ordered Ba0.5Sr0.5ZnSi0.5Sn0.5 in P3m1, No. 156, neutral Zn self-interstitial (Zn_i), 24-atom cell, from the pure elements by OFR2 (remark: doubtful: it includes the strain energy of another functional's geometry) => defect formation energy 0.77 eV
NaYTl2Cl6 in R-3, No. 148, neutral Y vacancy (V_Y), 40-atom cell, from the pure elements by AM05 (remark: doubtful: it includes the strain energy of another functional's geometry) => defect formation energy 9.57 eV
Ti2NbPd in P4/mmm, No. 123, neutral Nb-on-Ti antisite defect (Nb_Ti), 32-atom cell, from the pure elements by r2SCAN meta-GGA => defect formation energy 0.34 eV
Y6AlSb2 in P-62m, neutral Al-on-Sb antisite, 27-atom cell, from the pure elements by MACE-MPA-0 (machine-learned potential) => defect formation energy 1.79 eV
Rb2KOCl in Cmcm, No. 63, neutral Rb vacancy (V_Rb), 30-atom cell, from the pure elements by r2SCAN meta-GGA => defect formation energy 2.14 eV
TaW3Se7Te in P3m1, neutral Se vacancy (site 6 of 7), 48-atom cell, from the pure elements by r2SCAN meta-GGA (remark: doubtful: it includes the strain energy of another functional's geometry) => defect formation energy 3.35 eV
Pb2Ti4O9F2 in C2/m, neutral O vacancy (site 4 of 5), 34-atom cell, from the pure elements by DFT (PBEsol) => defect formation energy 5.37 eV
YScGa in P4/nmm, neutral Ga-on-Y antisite, 24-atom cell, from the pure elements by MACE-MPA-0 (machine-learned potential) => defect formation energy 1.10 eV
SnSi8C in P1, No. 1, neutral Si vacancy (V_Si) (site 7 of 8), 30-atom cell, from the pure elements by r2SCAN+rVV10 => defect formation energy 3.39 eV
Ba3Rh2BiO9 in P-3m1, neutral O interstitial, 30-atom cell, from the pure elements by HSE06 hybrid DFT (remark: doubtful: it includes the strain energy of another functional's geometry) => defect formation energy 1.02 eV
ferrous pyrophosphate in P21/c, No. 14, neutral Cu interstitial defect (Cu_i), 44-atom cell, from the pure elements by r2SCAN meta-GGA => defect formation energy 3.53 eV
RbAlSbH in R3m, No. 160, neutral H vacancy (V_H), 32-atom cell, from the pure elements by PET-OMat-S (machine-learned potential) => defect formation energy 1.05 eV
NbTi5C6 in P2/m, No. 10, neutral C vacancy (V_C) (site 2 of 4), 24-atom cell, from the pure elements by r2SCAN+SOC => defect formation energy 1.22 eV
PbCdSnS3 in P3m1, No. 156, neutral S-on-Pb antisite defect (S_Pb), 24-atom cell, from the pure elements by PET-OMat-S (machine-learned potential) => defect formation energy 1.75 eV
Co3CuAl2 in P4mm, No. 99, neutral Al vacancy (V_Al) (next to 4 Al, 9 Co and 1 Cu), 24-atom cell, from the pure elements by HSE06 hybrid DFT (remark: doubtful: it includes the strain energy of another functional's geometry) => defect formation energy 0.84 eV
FeRhNi6 in P-6m2, No. 187, neutral Fe-on-Ni antisite defect (Fe_Ni) (site 2 of 2), 24-atom cell, from the pure elements by r2SCAN meta-GGA => defect formation energy -0.09 eV
Mg3Y4Ru2 in P2/m, No. 10, neutral Ru-on-Mg antisite defect (Ru_Mg) (10-fold site), 36-atom cell, from the pure elements by r2SCAN+SOC (remark: doubtful: it includes the strain energy of another functional's geometry) => defect formation energy 0.33 eV
NiCuIn3 in P3m1, No. 156, neutral In vacancy (V_In) (next to 3 Cu, 6 In and 2 Ni), 30-atom cell, from the pure elements by DFT (PBEsol) => defect formation energy 0.90 eV
In3Ga3P4As2 in Pmm2, neutral In vacancy (next to 4 P), 24-atom cell, from the pure elements by r2SCAN meta-GGA => defect formation energy 4.57 eV
CaAg2Ge2 in I4/mmm, No. 139, neutral Ge-on-Ag antisite defect (Ge_Ag), 25-atom cell, from the pure elements by mBEEF (remark: doubtful: it includes the strain energy of another functional's geometry) => defect formation energy 0.46 eV
Sr5Ga2Al3Sn in P-6m2, No. 187, neutral Ga-on-Al antisite defect (Ga_Al), 33-atom cell, from the pure elements by PET-MAD-S 1.6 (machine-learned potential) => defect formation energy -0.24 eV
MgPt3 in I4/mmm, No. 139, neutral Mg vacancy (V_Mg), 32-atom cell, Mg-rich by DFT (PBEsol) => defect formation energy 3.25 eV
potassium pentaselenide in C2/m, No. 12, neutral K vacancy (V_K), 28-atom cell, K-rich by DFT (PBEsol) => defect formation energy 2.70 eV
YSO in Cmce, No. 64, neutral Y vacancy (V_Y), 36-atom cell, from the pure elements by r2SCAN meta-GGA => defect formation energy 10.33 eV